Computed values

formula	theory	remark	reaction energy (each species adsorbed separately) [eV]
CH2C(CH)OH* dissociation to CH2C(CH)O* + H* at the (10-11) surface of ruthenium	rev-vdW-DF2	not checked against measurements	-0.46
*CH3CH2OH + *Br → *CH3CH2O + *HBr on Mo(110)	r²SCAN+rVV10//rev-vdW-DF2	not checked against measurements	1.06